The (11-20) surface of MoRu (P-6m2) (6.9 Å film) was studied in GGA-PBE, where its mean nearest-neighbour distance equals 2.604 Å, its geometric slab thickness excluding atomic radii equals 5.335 Å and its shortest interatomic distance equals 2.575 Å.
Gallium on the silicon site (Ga_Si) (site 1 of 2) in ordered Mg0.5Zn0.5SiAs2 (I-4) (x_Ga = 25%) was studied in r²SCAN, where its unit cell dimension a equals 5.726 Å, its unit-cell parameter c equals 11.10 Å, its average of the 4 shortest interatomic distances from the doping site equals 2.436 Å and its relative change in volume per atom equals 1.314 %.
A neutral missing germanium atom (V_Ge) in ordered Sn0.5Ge0.5O2 (Cmmm) (24-atom cell, chemical potentials of the pure elements) was studied in RPBE (remark: doubtful: it includes the strain energy of another functional's geometry), where its energy of formation equals 10.62 eV.
Within PET-OMat-S (machine-learned potential), TiMoN (Imma) is found to have an E_form of -0.84 eV per atom.